At the r2SCAN level, rhombohedral Co3PtGeSi3 in R3, #146 (remark: doubtful: it includes the strain energy of another functional's geometry) shows a ΔHf of -0.30 eV per atom. According to rVV10, ZrSiC2 in Cm (remark: doubtful: it includes the strain energy of another functional's geometry) has a ΔHf of -0.08 eV per atom. According to PBEsol, monoclinic InAl3AsBi3 in Cm, #8 has a ΔHf of 0.01 eV per atom. At the PET-OMat-S (machine-learned potential) level, AgY2Ge2 in P4/mbm shows a ΔHf of -0.73 eV per atom.